Simulation summary

DFT-r2SCAN gives interstitial Ti in alpha-Ga2O3 (space group R-3c) (remark: the spin is unsure; a lower state may be missing) a unpaired electrons (charge +3) of 1, a unpaired electrons (charge +2) of 0.0 and a local moment on the Ti atom (charge +3, in its PAW sphere) of 0.76 μB. optB88-vdW//rev-vdW-DF2 gives the reaction Ti(N(CH3)2)2Cp(NH)* + H* → Ti(N(CH3)2)Cp(NH)* + HN(CH3)2* on N/Ti-terminated TiN(100) (remark: this method puts whole depositions too far uphill) a reaction energy (each species adsorbed separately) of -1.17 eV. CCSD(T)//PBE0-D3(BJ) predicts that the gas-phase reaction Ru(EtCp)Et(CO)2 → Ru(EtCp)H(CO)2 + C2H4 (remark: not checked against measurements) has an activation enthalpy at 298 K (one step) of 196.4 kJ/mol. PBEsol ΔSCF on r2SCAN+rVV10 geometries predicts that a Si atom (bonded to F and 3 C) of intact adsorbed SiMe3F on uncovered (0001) face of ruthenium (coverage 0.99 per nm²) (remark: its lab check passed, but had no case like this; at best metastable, as a reacted form is lower; the hole is probably overscreened in this small cell) has a core-level Si 2p3/2 binding energy (from the Fermi level, calibrated to one measured line) of 101.31 eV. DD-r2SCAN gives a Cu_{Mg} center in B1 magnesium oxide (in its lowest form at each charge) (remark: not checked against measurements) a relaxation volume (charge -1, Fermi level at the valence band top) of 4.6 Å³, a relaxation volume (charge -1, Fermi level at the conduction band bottom) of -5.8 Å³, a slope of the formation energy with tensile biaxial strain in the (001) plane (charge -1, Fermi level at the valence band top) of -73 meV/% and a slope of the formation energy with tensile strain under uniaxial stress along [110] (charge -1, Fermi level at the valence band top) of -34 meV/%. transition-state theory on rev-vdW-DF2//r2SCAN+rVV10 gives the reaction O-H* + Mo(MeCp)(CO)2(NO) → O-Mo(CO)2(NO)* + MeCpH (Mo(MeCp)(CO)2(NO) = dicarbonyl(methylcyclopentadienyl)(nitrosyl)molybdenum) on amorphous Al2O3 with 7.2 OH per nm² (1.11 nm² cell, gas at 10 Pa) (remark: this method missed its lab check on sticking probabilities; a higher saddle may lie on the way; crowded by its periodic images; one patch of a glass that a learned potential made; the slab has a lower form; with estimated vibrations) a log10 of the net rate per site in s⁻¹, ignoring competing reactions (150 °C) of -6.1, a log10 of the net rate per site in s⁻¹, ignoring competing reactions (250 °C) of -5.0, a log10 of the net rate per site in s⁻¹, ignoring competing reactions (350 °C) of -4.5 and a log10 of the net rate per site in s⁻¹, ignoring competing reactions (450 °C) of -4.1. LAK on r2SCAN geometries gives an O atom (bonded to 2 In and 2 Zn; 3.13 Å from the defect) at an O vacancy (charge +2; the missing O was bonded to 4 In; nearest metals In at 2.2 Å, In at 2.5 Å, In at 2.6 Å, In at 2.6 Å and Zn at 2.9 Å) in amorphous indium-zinc oxide (1:3 In:Zn) (remark: such values missed their lab check; a learned potential made the glass) a quadrupole coupling C_Q of ¹⁷O of 2.51 MHz. harmonic transition-state theory on RPBE//rev-vdW-DF2 gives the splitting of surface-bound CNH2 into surface-bound CNH and one hydrogen adatom on the (001) face of beta-Mo2N terminated by molybdenum and nitrogen (remark: the program warned about an electronic state) a log10 of the backward rate constant in s⁻¹ (300 °C, per site at unit coverages) of 2.6. HSE06 on r2SCAN geometries gives a Ga atom (bonded to 4 O; 3.59 Å from the defect) at an O vacancy holding two H (charge 0; as two H on metals; the missing O was bonded to 3 In and 1 Zn; nearest metals In at 2.0 Å, In at 2.2 Å, In at 2.3 Å, Zn at 3.1 Å and Ga at 3.6 Å) in amorphous In-Ga-Zn oxide (In:Ga:Zn = 2:1:1) (remark: such values missed their lab check; a learned potential made the glass) a quadrupole coupling C_Q of ⁷¹Ga of -8.8 MHz. HSE06-D3(BJ)//r2SCAN+rVV10 predicts that the reaction N-H* + MoO2Cl2 → N-MoO2Cl* + HCl at a full inhibitor layer of 1,2,4-triazole (bound by triazole + NH2* → C2H2N3* + NH3; 3.4 per nm²) on non-crystalline Si3N4 with 4.3 surface NH2 and 4.3 surface NH per square nanometer (1.16 nm² cell) (remark: not checked against measurements; its edge-sharing tetrahedra may be unusually reactive; one patch of a glass that a learned potential made; other bonds change too; the slab has a lower form) has a reaction energy (from the separated reactants to the adsorbed products) of -0.31 eV and a reaction energy (from the separated reactants to the separated products) of 0.52 eV. r2SCAN-D4//PBE0-D3(BJ) gives the gas-phase reaction InH2(NH2) → InH + NH3 (remark: not checked against measurements) a reaction enthalpy at 298 K of 32.8 kJ/mol. HSE06 ΔSCF on r2SCAN+rVV10 geometries predicts that a Hf atom (in C12H14Hf; bonded to 10 C, and to O of the surface) of the adsorbed product of the step O-Hf(MeCp)2(OMe)* + H → O-Hf(MeCp)2* + MeOH (earlier: Hf(MeCp)2Me(OMe) binds at O-H and loses Me as CH4) on α-cristobalite SiO2(101) with 4.9 Q³ silanols/nm² (coverage 0.61 per nm²) (remark: not checked against measurements; the product may have lower forms; about the mean of a spin-split line; less sure for a transition metal in a compound) has a core-level Hf 4f7/2 binding-energy shift (relative to Hf bonded to O and 11 C in gaseous Hf(MeCp)2Me(OMe)) of -0.12 eV. harmonic transition-state theory on RPBE//rev-vdW-DF2 predicts that CCHCHC* → CHCHC* + C* on Mo(321) has a log10 of the forward rate constant in s⁻¹ (200 °C) of 4.9, a log10 of the forward rate constant in s⁻¹ (300 °C) of 6.3, a log10 of the forward rate constant in s⁻¹ (400 °C) of 7.3 and a log10 of the backward rate constant in s⁻¹ (300 °C, per site at unit coverages) of 4.6. DFT-HSE06 gives a F_{i} center in rutile (titanium dioxide) (with the pure elements as reservoirs) (remark: a lower state may be missing; not checked against measurements) a formation energy with Fermi level at valence band top (charge -1) of 2.51 eV. RPBE gives a Re_{Cu} center in fcc copper (remark: the same calculation in PBEsol missed its lab check) a relaxation volume of 3.6 Å³, a slope of the formation energy with tensile biaxial strain in the (111) plane of -36 meV/% and a slope of the formation energy with tensile strain under uniaxial stress along [100] of -5 meV/%. r2SCAN with semicore states predicts that an In atom (bonded to 5 O at 2.13 to 2.21 Å) in amorphous InGaZnO4 (cooled at 270 K/ps) (defect-free, quenched sample 8) (remark: such values missed their lab check, which had only other elements; a learned potential made the glass; the sign means little, as η is near 1) has a quadrupole coupling C_Q of ¹¹⁵In of 264 MHz.